DFT results

Crystal; Space group; System; Theory; Remark; Result
a-In–Ga–Zn–O with cation ratio In:Ga:Zn = 10:1:1; -; "O atom (bonded to 2 In and 1 Ga; 2.28 Å from the defect) at interstitial H (charge +1; as a hydroxyl; nearest metals In at 2.5 Å, In at 2.7 Å, Ga at 2.7 Å, In at 2.8 Å and In at 2.9 Å)"; LAK on r2SCAN geometries; "such values missed their lab check; a learned potential made the glass; includes a lasting rearrangement of the glass"; quadrupole coupling C_Q of ¹⁷O 4.54 MHz
a single Cu adatom on Ir(111) under 3% of biaxial compression; -; -; r2SCAN+rVV10; this method missed its lab check on metal adatoms; adsorption energy from the free atom (negative if bound) -3.574 eV
Al1 N1; -; substitutional ruthenium impurity at the aluminum site, charge +1; DFT-r2SCAN; such values missed their lab check, which had only other elements; "initial-state Al 2p binding-energy shift from the perfect crystal (mean over 3 atoms 3.0 Å from the defect's centre) 0.55 eV; initial-state Al 2p binding-energy shift from the perfect crystal (mean over 7 atoms 3.2 Å from the defect's centre) 0.50 eV; initial-state Al 2p binding-energy shift from the perfect crystal (one atom 4.8 Å from the defect's centre) 0.59 eV"
titanium-doped HfO2 in the polar Pca2_1 phase, Ti on 6.25% of cation sites; -; (001) film at -1% biaxial strain, one quasi-random Hf30Ti2O64 cell, uniform polarization reversal through the tetragonal structure; HSE06 on r2SCAN+rVV10 geometries; not checked against measurements; switching barrier 83.0 meV per formula unit
bare NiSi(010), in the setting Pnma, whose b is the shortest axis; -; "Cl atom (in Cl4Mo; bonded to Mo, and to 2 Ni of the surface) of reacted MoCl5 (split into Cl4Mo (on Ni and Si) and Cl (on Si)), coverage 0.89 per nm²"; RPBE ΔSCF on r2SCAN+rVV10 geometries; "its lab check passed, but had no case like this; the thin slab distorts; the surface is metastable, as it has a lower form; other products may be lower"; core-level Cl 2p3/2 binding energy (from the Fermi level, calibrated to one measured line) 198.47 eV
CC(O)CC(CF3)O(ads) → CC(O)CC(CF2)O(ads) + F(ads) on Al-terminated θ-phase CuAl2(001); -; -; RPBE//rev-vdW-DF2; "not checked against measurements; the surface itself rearranges"; reaction energy (each species adsorbed separately) -1.12 eV
indium gallium oxide (amorphous, 1 In per 1 Ga); -; "O atom (bonded to 1 In and 2 Ga; 2.57 Å from the defect) at interstitial H (charge -1; as a hydroxyl; nearest metals Ga at 2.4 Å, Ga at 2.5 Å, Ga at 2.5 Å, Ga at 2.8 Å and In at 2.9 Å)"; LAK on r2SCAN geometries; "such values missed their lab check; a learned potential made the glass; it may ionize in a larger cell; metals trap two of the electrons, and in HSE06 such forms are almost never as stable as charge +1; includes a lasting rearrangement of the glass"; quadrupole coupling C_Q of ¹⁷O -2.98 MHz
a shorted capacitor of polar (Pca21) Hf0.5Zr0.5O2 (001) between Mo(110) electrodes; -; 8 cation planes thick, ordered alloy, bcc Mo strained to fit the film, abrupt single-domain model, polarization counted from cubic fluorite, with 1/2 O added and 1/2 H added for each outermost cation at its top interface, polarized away from the top interface; r2SCAN+rVV10; not checked against measurements; shift of the top interface's electron barrier from the stoichiometric interface's 0.19 eV
the reactant complex of the gas-phase ligand exchange HfF4 + AlH(CH3)2 → HfHF3 + Al(CH3)2F; -; singlet; ωB97X-D3(BJ); -; "entropy at 298 K and 1 bar relative to the separated reactants -168.5 J/(mol K); Hf-C distance (additional bond between the two reactants) 2.37 Å; Hf-C Mayer bond order (additional bond between the two reactants) 0.58; total Hirshfeld charge on the first reactant's atoms -0.08 e"
anatase-phase TiO2; -; (101) film at +2% biaxial strain, space group C2/m; r2SCAN+rVV10; not checked against measurements; "mean bond length of Ti 1.955 Å; shortest bond of Ti 1.915 Å; effective coordination number of Ti 5.9; largest displacement of Ti from its ideal site 0.04 Å; largest displacement of O from its ideal site 0.03 Å"
α-quartz SiO2; P3221, No. 154; substitutional niobium impurity at the silicon site, charge -1, spin 1, about C2 symmetry, nucleus: Nb with 4 O at 1.97 to 2.02 Å, part of the defect and with the most spin; PBEsol on HSE06 geometries; "transition-metal guests' couplings missed their lab check; the orbital term is left out, and may be large"; axial ⁹³Nb hyperfine coupling b (A∥ = a + 2b) 29.9 MHz
single gas-phase pair of neutral Zn and I atoms; -; lowest electronic state found, spin-unrestricted; scalar-relativistic r2SCAN; -; "net number of unpaired spins (1.3 Å apart) 1; net number of unpaired spins (1.4 Å apart) 1; net number of unpaired spins (1.5 Å apart) 1; net number of unpaired spins (1.6 Å apart) 1; net number of unpaired spins (1.8 Å apart) 1; net number of unpaired spins (2 Å apart) 1"
the reaction cyclo[C(CH2CH3)(SiH2)CHCHCHCH]* → cyclo[C(CH2CH3)(SiH)CHCHCHCH]* + H* on Ru/Si-terminated CsCl-type RuSi(110); -; -; harmonic transition-state theory on r2SCAN+rVV10//rev-vdW-DF2; the same calculation in rev-vdW-DF2 missed its lab check on barriers; "log10 of the forward rate constant in s⁻¹ (200 °C) 7.8; log10 of the forward rate constant in s⁻¹ (300 °C) 8.8; log10 of the forward rate constant in s⁻¹ (400 °C) 9.5; log10 of the backward rate constant in s⁻¹ (300 °C, per site at unit coverages) 9.8"
hydroxylated α-Al2O3(0001), with 15.3 bridging OH per nm²; -; "F atom (in C2F3O2; bonded to C; accepting an H bond from O; one of 3 alike) of the adsorbed product of the step OH* + CF3COOH → O2CCF3* + H2O, coverage 0.73 per nm²"; PBEsol ΔSCF on r2SCAN+rVV10 geometries; "its lab check passed, but had no case like this; the product may have lower forms"; core-level F 1s binding energy (from the vacuum level of the adsorbate-free surface, calibrated to one measured line) 692.47 eV
Au3Cd; Pm-3m; (111) top surface, current along [10-1], single crystal with fully diffuse surfaces; r2SCAN + a Boltzmann size-effect model; "not checked against measurements; its bulk resistivity comes from a calculation that missed its lab check"; "thin-film resistivity at 295 K (5 nm thick) 14.1 μΩ cm; thin-film resistivity at 295 K (10 nm thick) 10.3 μΩ cm; thin-film resistivity at 295 K (20 nm thick) 8.25 μΩ cm"
w-Al0.500Sc0.250Y0.250N with a 180° domain wall on (10-10); -; the zigzag inversion boundary IDB*, one random arrangement of 216 sites; HSE06 on r2SCAN+rVV10 geometries; not checked against measurements; "wall energy 147 mJ/m²; mean barrier for the wall to move one step, held flat 220 mJ/m²"
CH3CHCH on a tetragonal MoSi2(110) surface terminated by both Mo and Si atoms; -; -; r2SCAN+rVV10//rev-vdW-DF2; the same calculation in rev-vdW-DF2 missed its lab check; formation energy (against CH4(g) and H2(g)) 2.37 eV
Si; Fd-3m, No. 227; ordered alloy formed by replacing 1 out of every 8 Si atoms with As, neutral Si7As cell of symmetry P-43m, in tension along [111], other stresses relaxed; DFT-r2SCAN; on a k-mesh that may miss the band edges; "theoretical band gap (from the highest filled to the lowest empty level, so zero if the guest adds carriers, at 12.5% tensile strain) 0.00 eV; theoretical band gap (from the highest filled to the lowest empty level, so zero if the guest adds carriers, at 15% tensile strain) 0.00 eV; theoretical band gap (from the highest filled to the lowest empty level, so zero if the guest adds carriers, at 17.5% tensile strain) 0.00 eV; theoretical band gap (from the highest filled to the lowest empty level, so zero if the guest adds carriers, at 20% tensile strain) 0.00 eV; theoretical band gap (from the highest filled to the lowest empty level, so zero if the guest adds carriers, at 22.5% tensile strain) 0.00 eV; theoretical band gap (from the highest filled to the lowest empty level, so zero if the guest adds carriers, at 25% tensile strain) 0.00 eV"
a-In-Ga-O (In:Ga = 2:1) containing an H_i defect; -; charge +1, as a hydroxyl whose O is bonded to In at 2.09 Å, In at 2.19 Å, In at 2.36 Å, with the next O 1.57 Å from H; DFT-r2SCAN; "a learned potential made the glass; this method's wavenumbers just missed their lab check"; "harmonic O-H stretch wavenumber 2869 cm-1; O-H bond length 1.006 Å; Bader charge of H 0.61 e"
N in place of one Ti atom 1.3 Å below the Si-terminated C49-TiSi2(021) surface; -; axes a < c < b, N relaxes off the site; rev-vdW-DF2; "this method missed its lab check on pure metals; the real surface would probably be partly covered by its own adatoms; a host atom moved far off its site"; "substitution energy (N taken from gaseous NH3 minus 3/2 H2, Ti returned to solid Ti) 2.45 eV; segregation energy (from the like site 4.5 Å deep, negative if this site is favored) -1.24 eV"
the reaction cyclo[C(CHCH)CHCHCHCHCH]* + O* → cyclo[C(CHC)CHCHCHCHCH]* + OH* on Ru(0001); -; -; optB88-vdW//rev-vdW-DF2; the same calculation in rev-vdW-DF2 missed its lab check; activation barrier from the separately adsorbed reactants 1.50 eV
pyridine adsorbed on β-Si3N4(0001) with 6.0 F and 6.0 NH per nm²; -; coverage 0.67 per nm², intact; ωB97M-V//r2SCAN+rVV10; not checked against measurements; adsorption energy (negative if bound) -0.53 eV
Si0.5Ge0.5(100)-(2×1), with one H on each dimer atom; -; "surface Ge atom (bonded to H and 2 Ge, and to Hf of the adsorbate; 0.2 Å above the adsorbate-free surface's top heavy atom) beside reacted Hf(OMe)4 (inserted into a surface Ge-Si bond), coverage 0.82 per nm²"; HSE06 ΔSCF on r2SCAN+rVV10 geometries; "its lab check passed, but had no case like this; one random arrangement of the alloy; a 3p hole stands in for the 3d one; other products may be lower"; "core-level Ge 3d5/2 binding energy (from the vacuum level of the adsorbate-free surface, calibrated to one measured line) 33.30 eV; core-level Ge 3d5/2 binding-energy shift (relative to the substrate's own line) -0.39 eV"
loss of one N(CH3)2 ligand from Al(N(CH3)2)3F* to form Al(N(CH3)2)2F* + N(CH3)2* on the Al-terminated Al3Ta(110) facet; -; -; RPBE//rev-vdW-DF2; the barrier may be too low, as DFT didn't follow the whole path; activation barrier from the adsorbed reactant 0.24 eV
clean NiAl(110) surface; -; "N atom (bonded to 2 C and Si, and to Al of the surface; one of 2 alike) of intact adsorbed SiMe2(NMe2)2, coverage 1.08 per nm²"; PBEsol ΔSCF on r2SCAN+rVV10 geometries; "its lab check passed, but had no case like this; the hole is probably overscreened in this small cell"; core-level N 1s binding energy (from the Fermi level, calibrated to one measured line) 399.95 eV
cerium-doped Hf0.25Zr0.75O2 in the polar Pca2_1 phase, Ce on 6.25% of cation sites; -; stress-free, one quasi-random Zr23Hf7Ce2O64 cell; r2SCAN+rVV10; -; "effective coordination number of O 3.4; mean bond length of O 2.149 Å"
Cu; Fm-3m, No. 225; in biaxial tension in (111), equal strains in the plane, free along its normal; DFT-r2SCAN; -; biaxial modulus (at small strain) 314 GPa
the aqueous cleavage of the Si-O bond of Si(OH)F2-OSiH3 (a cluster model of SiO2) by NH2OH (by its O); -; 3 further explicit waters, etchant at 1 mol/L, associative path; ωB97M-V/SMD//B3LYP-D4; this method missed its lab check; "electronic energy of the third intermediate relative to the separated reactants (adduct) -31.3 kJ/mol; electronic energy of the fourth transition state relative to the separated reactants (Si-O breaks) -24.4 kJ/mol; electronic energy of the product complex relative to the separated reactants -60.5 kJ/mol"
Al5 Mo1; R-3c, No. 167; vacancies created by randomly removing Mo atoms, 6.2 per 100 lattice sites, or 38% of the Mo sites; DFT-PBEsol; -; density of states at the Fermi level 0.33 states/(eV atom)
bare Co(0001) surface; -; "MoO2Cl2 adsorbed on a full inhibitor layer of aniline (bound by aniline → C6H6N* + ½ H2; 2.0 per nm²), less one molecule per cell,, 1.47 nm² cell"; rev-vdW-DF2//r2SCAN+rVV10; not checked against measurements; molecular adsorption energy (negative if bound) -2.66 eV
amorphous In-Zn oxide (In:Zn = 5:1); -; "O atom (bonded to 3 In and 1 Zn; 2.80 Å from the defect) at an O vacancy holding two H (charge 0; as two H on metals; the missing O was bonded to 3 In; nearest metals In at 2.0 Å, In at 2.1 Å, In at 2.3 Å, In at 2.8 Å and In at 3.3 Å)"; DFT-r2SCAN; "such values missed their lab check; a learned potential made the glass; the sign means little, as η is near 1"; "quadrupole coupling C_Q of ¹⁷O 3.10 MHz; field-gradient asymmetry η 0.90"
the gas-phase dissociative ionization e⁻ + Zr(MeCp)2Me(OMe) → Zr(MeCp)Me(OMe)⁺ + MeCp + 2 e⁻; -; -; PBE0-D3(BJ)//ωB97X-D3(BJ); not checked against measurements; thermochemical threshold energy at 0 K 9.50 eV